Relaxed structures from a DFT study of C on As's site at the As core of the 30° Shockley partial in BAs (F-43m)

They can include metastable forms and reference structures, such as a clean host or a free molecule. Learned potentials proposed many of the starting structures, and made any amorphous part.

The defect in the dipole's cell (As287B288C, charge -1), relaxed in r2SCAN:
576
Lattice="18.0959 -16.6167 0.8433 17.1672 16.6167 -0.6945 0 0 13.5337" pbc="T T T"
As 10.552 7.944 -0.267
B 12.526 8.632 -0.169
B 24.258 8.652 -0.21
B 14.56 3.097 -0.056
As 14.517 5.169 -0.114
As 20.396 5.18 -0.093
B 16.476 5.862 -0.092
B 22.335 5.881 -0.138
As 16.462 7.935 -0.105
As 22.32 7.945 -0.147
B 18.419 8.625 -0.1
As 12.547 10.718 -0.148
As 18.43 10.697 -0.077
B 14.524 11.397 -0.086
B 20.382 11.388 -0.097
As 18.503 2.413 -0.02
B 20.439 3.111 -0.047
As 14.576 13.474 -0.018
As 20.415 13.456 -0.044
B 16.553 14.167 0.007
As 16.651 -0.353 0.089
B 12.742 0.32 0.095
B 18.584 0.341 0.067
B 10.927 -2.465 0.246
B 22.654 -2.407 0.222
As 10.82 -0.395 0.19
As 24.711 -5.855 0.379
B 9.038 -5.243 0.421
As 9.025 -3.201 0.432
As 26.688 -3.016 0.421
As 7.093 -5.918 0.502
B 26.683 -5.13 0.47
B 5.186 -2.472 0.596
B 28.71 -2.373 0.773
As 5.323 -0.394 0.757
B 3.415 0.337 0.845
As 34.788 -0.356 0.972
B 32.869 0.353 1.017
As 3.572 2.421 1.011
B 5.579 3.08 1.095
As 28.858 -0.293 1.154
As 5.607 5.168 1.165
B 29.116 3.189 1.295
As 29.138 5.239 1.322
B 7.585 5.851 1.321
B 25.25 5.919 1.443
B 9.566 8.66 1.389
As 9.57 2.277 1.49
As 27.182 2.525 1.486
As 11.538 5.135 1.494
As 23.32 5.198 1.54
As 13.508 7.932 1.539
As 25.238 7.969 1.45
As 21.431 2.422 1.644
B 11.553 3.034 1.56
B 23.357 3.131 1.582
As 17.466 5.175 1.609
B 13.51 5.846 1.556
B 19.415 5.869 1.598
As 19.4 7.939 1.586
B 15.477 8.623 1.582
B 21.349 8.637 1.556
As 15.494 10.702 1.607
As 21.358 10.707 1.574
B 17.459 11.391 1.624
B 21.528 0.35 1.727
As 15.564 2.409 1.66
B 17.511 3.103 1.658
As 17.506 13.466 1.686
B 19.467 14.16 1.676
B 17.759 -13.476 1.845
As 13.721 -0.362 1.803
As 19.594 -0.349 1.76
As 25.398 -0.293 1.752
B 9.531 0.135 1.809
B 15.658 0.339 1.77
As 15.799 -14.172 1.853
As 17.803 -11.404 1.906
B 19.766 -10.717 1.924
As 19.782 -8.641 1.949
B 15.865 -7.944 1.945
As 15.848 -5.876 1.933
B 17.795 -5.185 1.922
As 11.897 -3.135 1.949
As 17.748 -3.114 1.872
B 13.825 -2.432 1.886
B 19.693 -2.421 1.869
C 8.09 -0.603 1.905
B 13.915 -10.695 1.958
As 13.918 -8.633 1.976
B 21.747 -7.954 1.992
As 21.738 -5.874 1.973
B 11.939 -5.201 1.991
B 23.7 -5.173 2.035
As 23.666 -3.092 1.964
B 25.62 -2.356 2.02
As 25.696 -8.665 2.139
B 10.018 -7.963 2.078
As 10.005 -5.908 2.086
B 8.058 -2.232 2.06
As 27.679 -5.855 2.207
B 6.14 -5.208 2.211
As 6.17 -3.138 2.246
B 27.169 0.572 2.172
B 6.688 0.148 2.338
B 29.665 -5.193 2.375
As 29.709 -3.112 2.449
B 31.714 -2.439 2.525
As 2.413 -0.365 2.498
B 0.488 0.347 2.547
As 31.911 -0.353 2.694
B 30.033 0.351 2.774
As 6.618 2.305 2.756
As 30.084 2.456 2.926
B 28.166 5.93 3.035
B 8.579 3.035 3.086
B 26.207 3.29 3.138
As 8.583 5.134 3.056
As 26.206 5.295 3.131
B 10.551 5.849 3.149
As 10.554 7.948 3.115
B 22.341 5.879 3.243
As 22.322 7.943 3.234
B 12.526 8.636 3.215
B 24.265 8.639 3.169
As 12.545 10.722 3.238
As 12.594 2.388 3.297
As 24.325 2.461 3.277
B 14.554 3.094 3.324
B 20.446 3.109 3.334
As 14.514 5.167 3.268
As 20.401 5.179 3.288
B 16.473 5.861 3.29
As 16.462 7.934 3.277
B 18.419 8.626 3.281
As 18.432 10.698 3.304
B 14.522 11.399 3.301
B 20.386 11.39 3.284
As 20.426 13.461 3.339
B 18.605 0.342 3.444
B 24.36 0.37 3.39
As 18.509 2.413 3.36
As 14.57 13.476 3.372
B 16.545 14.167 3.395
As 18.716 -14.179 3.523
B 20.694 -13.485 3.548
As 10.719 -0.404 3.527
As 16.668 -0.352 3.464
As 22.474 -0.336 3.458
B 12.678 0.323 3.462
B 14.853 -13.463 3.573
As 14.882 -11.395 3.628
As 20.741 -11.411 3.616
B 16.833 -10.707 3.608
As 16.843 -8.636 3.632
B 18.798 -7.948 3.636
As 18.783 -5.876 3.623
B 14.865 -5.188 3.625
B 20.738 -5.186 3.644
As 14.818 -3.12 3.578
As 20.692 -3.113 3.587
B 10.909 -2.452 3.65
B 16.755 -2.423 3.551
B 22.639 -2.406 3.609
B 22.718 -10.733 3.679
As 11 -8.64 3.743
As 22.737 -8.647 3.7
B 12.942 -7.945 3.679
As 12.926 -5.884 3.669
B 24.709 -7.954 3.796
As 24.713 -5.856 3.761
B 9.011 -5.192 3.775
As 8.981 -3.103 3.76
As 26.703 -3.031 3.798
As 7.089 -5.917 3.878
B 26.69 -5.137 3.851
B 5.21 -2.476 3.985
B 27.231 0.568 3.997
B 28.738 -2.39 4.135
As 5.421 -0.402 4.056
B 3.467 0.332 4.16
As 34.764 -0.356 4.376
As 28.99 -0.316 4.414
B 32.839 0.352 4.429
As 3.582 2.416 4.375
B 5.586 3.07 4.436
As 5.612 5.165 4.526
B 29.135 3.197 4.644
As 27.214 2.517 4.716
As 29.144 5.243 4.695
B 7.587 5.85 4.697
B 9.566 8.66 4.773
As 9.619 2.351 4.885
B 11.588 3.077 4.948
As 11.555 5.16 4.878
As 23.317 5.199 4.931
B 13.522 5.859 4.94
B 25.248 5.922 4.854
As 13.515 7.939 4.921
As 25.237 7.97 4.851
B 21.34 8.621 4.939
As 25.524 -0.278 5.011
As 15.566 2.409 5.037
As 21.427 2.423 5.036
B 17.512 3.102 5.038
B 23.352 3.132 4.973
As 17.465 5.172 4.99
B 19.413 5.864 4.979
As 19.394 7.932 4.968
B 15.482 8.626 4.964
As 15.499 10.702 4.988
As 21.34 10.683 4.96
B 17.463 11.392 5.006
B 15.665 0.338 5.131
B 21.509 0.35 5.136
As 17.509 13.466 5.065
B 19.47 14.16 5.053
As 15.792 -14.173 5.244
B 17.754 -13.475 5.231
As 13.732 -0.362 5.153
As 19.583 -0.349 5.161
As 17.8 -11.403 5.29
B 13.919 -10.692 5.337
B 19.764 -10.714 5.307
As 19.781 -8.638 5.332
B 15.866 -7.943 5.328
As 15.848 -5.875 5.317
B 17.794 -5.185 5.306
As 11.906 -3.142 5.322
As 17.746 -3.114 5.257
As 23.679 -3.081 5.342
B 13.83 -2.432 5.261
B 19.69 -2.421 5.255
B 9.788 0.294 5.255
As 13.92 -8.631 5.358
B 10.018 -7.964 5.445
B 21.748 -7.95 5.374
As 10.007 -5.908 5.438
As 21.741 -5.869 5.356
B 11.943 -5.206 5.367
B 23.707 -5.166 5.415
B 25.645 -2.343 5.384
As 25.696 -8.665 5.521
As 27.676 -5.854 5.593
B 6.115 -5.255 5.601
As 6.118 -3.207 5.647
B 8.045 -2.555 5.552
B 29.659 -5.187 5.764
As 29.696 -3.101 5.845
As 2.444 -0.364 5.849
B 6.238 0.326 5.849
B 31.695 -2.432 5.916
As 8.035 -0.557 5.935
B 0.518 0.347 5.906
As 31.814 -0.34 6.108
B 29.862 0.386 6.197
As 6.535 2.387 6.162
As 30.034 2.469 6.316
As 8.574 5.137 6.442
B 28.172 5.918 6.415
B 8.57 3.03 6.481
B 26.268 3.12 6.51
As 26.241 5.205 6.507
B 10.552 5.851 6.534
As 10.554 7.948 6.499
B 22.334 5.877 6.628
As 22.317 7.938 6.619
B 12.529 8.635 6.597
B 24.257 8.641 6.555
As 12.547 10.72 6.618
B 24.51 0.383 6.738
As 12.624 2.401 6.683
As 18.502 2.412 6.745
As 24.347 2.443 6.652
B 14.573 3.103 6.709
B 20.438 3.109 6.719
As 14.524 5.175 6.652
As 20.395 5.178 6.673
B 16.48 5.864 6.674
As 16.463 7.936 6.661
B 18.419 8.624 6.666
As 18.427 10.695 6.689
B 14.525 11.399 6.68
B 20.379 11.382 6.67
As 14.576 13.475 6.748
As 20.406 13.453 6.725
As 16.65 -0.353 6.849
As 22.555 -0.336 6.819
B 12.792 0.331 6.843
B 18.583 0.34 6.83
B 16.552 14.167 6.773
As 18.724 -14.179 6.899
B 20.7 -13.487 6.92
B 16.751 -2.424 6.935
As 10.9 -0.386 6.919
B 14.83 -13.469 6.96
As 14.873 -11.397 7.012
As 20.744 -11.412 6.993
B 16.829 -10.709 6.992
As 16.841 -8.637 7.015
B 18.798 -7.948 7.019
As 18.785 -5.874 7.006
B 14.861 -5.189 7.008
B 20.742 -5.183 7.027
As 14.815 -3.119 6.961
As 20.699 -3.108 6.968
B 10.938 -2.471 7.024
B 22.653 -2.406 6.989
B 22.721 -10.739 7.053
As 10.994 -8.64 7.124
As 22.738 -8.649 7.079
B 12.94 -7.95 7.063
As 12.921 -5.887 7.053
As 24.711 -5.854 7.145
B 24.708 -7.953 7.178
B 9.051 -5.296 7.168
B 26.684 -5.13 7.237
As 9.051 -3.278 7.165
As 26.689 -3.016 7.187
As 7.09 -5.934 7.264
B 5.179 -2.476 7.373
B 28.711 -2.373 7.54
As 5.231 -0.374 7.507
B 3.35 0.348 7.592
As 34.789 -0.356 7.733
B 32.869 0.353 7.781
As 3.553 2.431 7.772
B 5.558 3.107 7.848
As 28.859 -0.293 7.921
As 5.598 5.185 7.922
B 29.115 3.191 8.062
As 29.137 5.242 8.09
B 7.582 5.854 8.085
B 25.25 5.915 8.21
As 25.238 7.963 8.217
B 9.567 8.661 8.156
As 9.647 2.362 8.266
As 27.182 2.526 8.253
B 11.606 3.089 8.331
B 23.357 3.129 8.349
As 11.562 5.168 8.261
As 23.319 5.196 8.307
B 13.527 5.865 8.324
As 13.516 7.944 8.306
B 15.482 8.629 8.349
B 21.342 8.622 8.323
As 21.343 10.684 8.342
As 15.57 2.411 8.427
As 21.43 2.421 8.411
B 17.514 3.103 8.425
As 17.467 5.174 8.376
B 19.414 5.864 8.365
As 19.395 7.932 8.354
As 15.496 10.705 8.374
B 17.46 11.393 8.392
B 19.461 14.16 8.444
As 8.096 -0.564 8.523
As 19.591 -0.349 8.526
As 25.398 -0.292 8.518
B 15.672 0.34 8.535
B 21.526 0.35 8.494
As 17.503 13.467 8.453
As 15.798 -14.172 8.618
B 17.758 -13.476 8.608
As 17.748 -3.114 8.639
B 19.693 -2.421 8.635
As 13.744 -0.362 8.569
B 9.907 0.311 8.581
As 17.802 -11.404 8.671
B 13.915 -10.696 8.724
B 19.766 -10.716 8.688
As 13.918 -8.634 8.743
As 19.781 -8.64 8.714
B 15.865 -7.944 8.712
As 15.847 -5.876 8.7
As 21.738 -5.874 8.739
B 17.795 -5.185 8.688
As 11.911 -3.142 8.717
As 23.666 -3.092 8.731
B 13.836 -2.433 8.652
B 10.022 -7.975 8.845
B 21.746 -7.954 8.756
B 11.944 -5.209 8.757
B 23.7 -5.173 8.801
B 25.62 -2.356 8.787
As 25.695 -8.662 8.905
As 10.014 -5.927 8.853
B 8.072 -2.57 8.851
B 27.169 0.573 8.939
As 27.679 -5.854 8.974
B 6.119 -5.253 8.98
As 6.132 -3.201 9.016
B 29.666 -5.192 9.142
As 29.709 -3.111 9.216
B 6.347 0.313 9.179
B 31.715 -2.439 9.292
As 2.394 -0.363 9.269
B 0.476 0.348 9.317
As 31.915 -0.353 9.461
B 30.035 0.352 9.542
As 6.558 2.381 9.534
As 30.085 2.457 9.693
As 8.578 5.136 9.823
B 28.166 5.931 9.805
B 8.579 3.027 9.862
B 26.207 3.29 9.906
As 26.206 5.295 9.9
B 10.553 5.852 9.917
As 10.553 7.95 9.884
B 24.266 8.63 9.938
As 24.324 2.461 10.045
As 14.521 5.174 10.037
B 22.341 5.875 10.011
As 16.463 7.936 10.045
As 22.321 7.938 10.002
B 12.528 8.637 9.983
B 18.42 8.625 10.049
As 12.545 10.723 10.006
As 12.614 2.399 10.073
As 18.509 2.413 10.129
B 14.567 3.1 10.095
B 20.446 3.107 10.102
As 20.4 5.177 10.056
B 16.478 5.864 10.058
As 18.43 10.698 10.072
B 14.522 11.4 10.069
B 20.385 11.386 10.052
As 14.569 13.477 10.14
As 20.422 13.458 10.105
As 16.669 -0.352 10.237
As 22.473 -0.336 10.225
B 12.737 0.329 10.247
B 18.604 0.341 10.214
B 24.36 0.37 10.157
B 16.545 14.168 10.164
As 18.709 -14.178 10.29
B 14.854 -13.464 10.34
B 20.684 -13.481 10.315
As 14.822 -3.12 10.347
B 16.758 -2.424 10.319
As 10.81 -0.392 10.325
As 14.883 -11.395 10.395
As 20.737 -11.408 10.383
B 16.834 -10.708 10.375
B 22.713 -10.726 10.445
As 16.843 -8.636 10.399
B 12.943 -7.947 10.447
B 18.798 -7.949 10.403
As 12.927 -5.886 10.439
As 18.783 -5.876 10.39
B 14.866 -5.188 10.393
B 20.738 -5.187 10.411
As 20.692 -3.114 10.354
B 10.925 -2.458 10.409
B 22.639 -2.406 10.376
As 11 -8.639 10.516
As 22.734 -8.643 10.466
As 24.713 -5.855 10.528
B 24.708 -7.952 10.562
As 7.091 -5.93 10.649
B 9.028 -5.232 10.559
B 26.69 -5.137 10.618
As 9.014 -3.168 10.561
As 26.703 -3.03 10.565
B 5.21 -2.479 10.754
B 27.232 0.568 10.764
B 28.739 -2.39 10.902
As 5.357 -0.395 10.872
B 3.428 0.337 10.95
As 3.566 2.424 11.147
As 34.766 -0.356 11.151
As 28.991 -0.316 11.181
B 32.841 0.352 11.2
B 5.561 3.1 11.221
As 5.601 5.182 11.301
B 29.135 3.197 11.412
As 27.214 2.517 11.483
As 29.145 5.243 11.464
B 7.583 5.852 11.468
B 9.565 8.66 11.542
As 11.554 5.16 11.647
B 25.249 5.922 11.623
As 25.237 7.971 11.623
As 9.615 2.35 11.656
B 11.585 3.077 11.717
B 23.352 3.133 11.74
As 23.317 5.2 11.7
B 13.521 5.859 11.708
B 19.413 5.864 11.748
As 13.514 7.939 11.69
As 19.395 7.932 11.737
B 15.482 8.626 11.732
B 21.341 8.622 11.706
As 21.343 10.684 11.727
As 25.524 -0.278 11.778
As 15.567 2.409 11.81
As 21.427 2.423 11.804
B 17.513 3.102 11.808
As 17.466 5.173 11.759
As 15.499 10.702 11.757
B 17.464 11.392 11.774
As 17.511 13.467 11.833
B 19.472 14.162 11.823
As 13.736 -0.363 11.947
As 19.583 -0.349 11.931
B 15.668 0.338 11.913
B 21.509 0.35 11.904
As 15.792 -14.173 12.013
B 17.754 -13.476 12.002
As 17.746 -3.114 12.026
B 13.834 -2.433 12.031
B 19.69 -2.422 12.023
B 9.781 0.294 11.996
As 17.8 -11.403 12.059
B 13.919 -10.692 12.104
B 19.765 -10.715 12.077
As 13.92 -8.631 12.127
As 19.781 -8.639 12.101
B 21.748 -7.951 12.144
B 15.866 -7.943 12.096
As 15.848 -5.875 12.086
As 21.742 -5.87 12.124
B 11.944 -5.205 12.136
B 17.794 -5.185 12.074
As 11.911 -3.141 12.094
As 23.679 -3.081 12.109
B 10.018 -7.96 12.226
As 10.007 -5.905 12.231
B 23.707 -5.166 12.183
B 25.645 -2.344 12.15
As 25.695 -8.664 12.288
B 8.044 -2.536 12.306
As 27.675 -5.853 12.361
B 6.118 -5.254 12.366
As 6.126 -3.207 12.413
B 29.659 -5.187 12.532
As 29.696 -3.101 12.612
As 2.451 -0.364 12.642
B 6.266 0.331 12.621
B 31.695 -2.432 12.685
As 8.05 -0.549 12.668
B 0.524 0.347 12.689
As 31.814 -0.34 12.877
As 6.531 2.388 12.922
B 29.862 0.386 12.964
As 30.035 2.468 13.084
B 8.553 3.025 13.249
As 8.569 5.131 13.208
B 28.173 5.918 13.185
B 26.269 3.121 13.277
As 26.241 5.205 13.275
B 10.544 5.844 13.301
As 24.347 2.443 13.42
B 24.51 0.382 13.505
As 12.607 2.387 13.454
As 22.556 -0.336 13.586
As 18.726 -14.179 13.673
B 14.83 -13.47 13.728
B 20.701 -13.488 13.699
As 14.814 -3.119 13.732
As 20.699 -3.109 13.736
B 16.75 -2.424 13.704
As 14.874 -11.398 13.78
As 20.744 -11.413 13.766
B 16.829 -10.71 13.761
B 22.721 -10.739 13.833
As 16.842 -8.637 13.783
B 12.939 -7.948 13.831
B 18.798 -7.948 13.787
As 12.92 -5.884 13.823
As 18.785 -5.874 13.774
B 14.861 -5.188 13.777
B 20.742 -5.184 13.795
As 10.994 -8.64 13.897
As 22.738 -8.65 13.852
B 24.708 -7.954 13.946
